DFT results

formula	space group	theory	remark	mixing energy relative to SrLa₂InN and CaLa₂InN in the P4/mmm structure [meV atom⁻¹]
tetragonal SrCaLa₄In₂N₂	I4/mmm	HSE06 hybrid DFT	doubtful: the cell and its end members may not have kept one structure	2.184